## InAl3Sb2As2 in C2, No. 5
PET-OMAD-S+D3(BJ) (machine-learned potential) results
wavenumber of the lowest-lying optical phonon at the Brillouin zone centre (negative if imaginary): 53.54 cm⁻¹